Calculated properties

We ran HSEsol on Ir2CoAl3 [P-3m1, no. 164] and found that its calculated VBM–CBM gap is 0.00 eV.

When open-framework Si (Si24) ((010) plane strained biaxially by -1%) is calculated with SevenNet-0 (machine-learned potential) (remark: without LO-TO splitting), the ω_max(Γ) is 435 cm⁻¹. As measured, unstrained Si (Fd-3m) has a highest zone-centre phonon of 520 cm⁻¹ (Raman scattering).

When Ca3SrTaNbO9 [P3m1, no. 156] is calculated with r²SCAN, the average volume per atom is 15.1 A^3/atom.

We ran GGA-PBEsol on Sc2CH2 [P-3m1, no. 164] ((0001) biaxial strain, ε_∥ = +1%, ε_⊥ = 0) and found that its DOS near E_F (about ±0.2 eV) is 0.148 states/eV per atom, its energy difference ΔE with respect to the unstrained lattice is 2.120 meV atom⁻¹ and its average in-plane normal stress (+ tensile, − compressive) is 3.149 GPa.

We ran r²SCAN on Hg4ZnSe2Te3 [R3m, no. 160] and found that its frequency of the lowest Γ-point optical mode (negative values denote imaginary frequencies) is 16.21 cm⁻¹.

We ran PET-OMat-S (machine-learned potential) on ScInZr4N6 [C2/m] and found that its K_0 is 213 GPa.

When KNaCu2Se2 [P-3m1, no. 164] is calculated with HISS, the calculated VBM–CBM gap is 1.73 eV.

We ran PET-OMat-S (machine-learned potential) on SrIn2Se4 [I422, no. 97] and found that its elastic stiffness constant C44 is 12.42 GPa, its polycrystalline Poisson's ratio ν (Hill average) is 0.266, its speed of sound (longitudinal, polycrystalline) is 3.038 km/s, its isotropic aggregate V_S is 1.716 km/s and its θ_D^el is 182.3 K.

We ran Stillinger-Weber (force field) on CdS [R3m, no. 160] ((0001) plane strained biaxially by +1.5%) and found that its energy difference ΔE with respect to the unstrained lattice is 4.639 meV atom⁻¹ and its average in-plane normal stress (+ tensile, − compressive) is 1.974 GPa.

We ran PET-OMat-S (machine-learned potential) on beta-HfMo2O8 [C2/c] (+3% uniaxial strain along [100], other dimensions held) and found that its frequency of the lowest Γ-point optical mode (negative values denote imaginary frequencies) is 62.18 cm⁻¹.

When Y6Al2O [Fm-3m] is calculated with PET-OMAD-S (machine-learned potential), the average volume per atom is 23.6 A^3/atom.

When GaBNAs [P-6m2] (+0.5% biaxial strain in the (0001) plane) is calculated with evGW@r²SCAN, the calculated E_g^dir is 0.609 eV.

We ran PET-OMat-S (machine-learned potential) on CuS [P63mc, no. 186] and found that its frequency of the lowest Γ-point optical mode (negative values denote imaginary frequencies) is 22.02 cm⁻¹.

We ran r²SCAN on BaMgSiSn2 [I-4m2, no. 119] and found that its calculated VBM–CBM gap is 0.00 eV.

When ordered WSi0.5Ge1.5 [Amm2, no. 38] is calculated with r²SCAN, the ρ(300 K) is 19.1 μΩ-cm.

We ran DFT-LDA on BaMg2Zn2 [I4/mmm, no. 139] and found that its DOS near E_F (about ±0.2 eV) is 0.775 states/eV per atom.

We ran HSE on V2BC [Amm2, no. 38] and found that its DOS near E_F (about ±0.2 eV) is 0.362 states/eV per atom, its mean magnitude of the group velocity on the Fermi surface is 5.345 10⁵ m/s, its isotropic shear modulus μ (Hill approximation) is 239.2 GPa, its aggregate Young's modulus Y (VRH) is 580.1 GPa, its polycrystalline Poisson's ratio ν (Hill average) is 0.212 and its speed of sound (longitudinal, polycrystalline) is 10.30 km/s.

When LaTaAs2 [R-3m, no. 166] is calculated with MACE-MPA-0 (machine-learned potential), the formation energy per atom is -0.85 eV atom⁻¹.

When Ca2Pt3Zn [R-3m, no. 166] is calculated with HSE12s, the calculated VBM–CBM gap is 0.00 eV.

We ran DFT-LDA on AlIn3S4Se2 [Cm] (remark: doubtful: it includes the strain energy of another functional's geometry) and found that its enthalpy of mixing ΔH_mix from the I41md end members In2S2Se and Al2S2Se is -3.352 meV atom⁻¹.

We ran BEEF-vdW on SrCuGa [P63/mmc] and found that its average volume per atom is 24.8 A^3/atom.

We ran r²SCAN on KNaAu2Se2 [Amm2, no. 38] and found that its average volume per atom is 28.0 A^3/atom.

When Ba2SrSiCl2 [Immm] is calculated with optB88-vdW, the θ_D^el is 196.4 K.

We ran PET-MAD-S 1.6 (machine-learned potential) on ZrV4W [F-43m] and found that its formation energy per atom is 0.04 eV atom⁻¹.